First-principles data

Formula; Symmetry; Theory; Result
triclinic Sc4Se4S; P-1, No. 2; r2SCAN; "crystal density 4.50 g/cc; energy relative to competing phases 4 meV/atom; cohesive energy 5.24 eV/atom; total density of states (TDOS) at E_F 0.40 per eV per atom"
hexagonal Mg2TiB6; P6/mmm, No. 191; PBEsol; "smallest principal value of the phonon-limited resistivity tensor at 300 K 7.89 uOhm cm; maximum-to-minimum directional resistivity ratio 1.64; electron-phonon resistivity at 77 K in the Ziman approximation 0.17 uOhm cm; relative temperature coefficient of the electron-phonon resistivity, d(ln ρ)/dT, at 300 K 0.612 % per K; Drude transport lifetime τ_tr at T = 300 K 21.0 fs; Drude plasma frequency ω_p from PBEsol 5.07 eV"
tetragonal LiBe2AlS4; I-4, No. 82; r2SCAN; "optical dielectric constant 4.55; frequency of the lowest Γ-point optical mode 179 cm⁻¹; highest zone-centre vibrational frequency including the LO shift 607 cm⁻¹; mean polar phonon frequency 437 cm⁻¹"
Zr2Nb5Zn; P4/mmm; PBEsol; "smallest principal value of the phonon-limited resistivity tensor at 300 K 29.04 uOhm cm; maximum-to-minimum directional resistivity ratio 5.25; electron-phonon resistivity at 77 K in the Ziman approximation 6.78 uOhm cm; relative temperature coefficient of the electron-phonon resistivity, d(ln ρ)/dT, at 300 K 0.356 % per K; Drude transport lifetime τ_tr at T = 300 K 4.6 fs; Drude plasma frequency ω_p from PBEsol 5.18 eV"
tetragonal tellurium(IV) chloride; I4_1/amd, No. 141; time-dependent LDA; energy loss at the strongest EEL peak by time-dependent density functional theory 21.6 eV
Rb3Sn2F7; Fmm2; r2SCAN; volume per atom 22 Å³ per atom
hexagonal Ba2CaBr3Cl3; P-62m, No. 189; r²SCAN+rVV10; "maximum electromechanical coupling coefficient k_t² 10.6 %; d_33,max 46.5 pC/N; maximum longitudinal piezoelectric constant e_33 0.82 C/m²; maximum piezoelectric voltage constant g_33 263.2 mV m/N; hydrostatic piezoelectric charge coefficient 0.0 pC/N; maximum shear piezoelectric coefficient 93.1 pC/N"
cubic Li3Sn4; Im-3m, No. 229; r2SCAN; volume per atom 21 Å³ per atom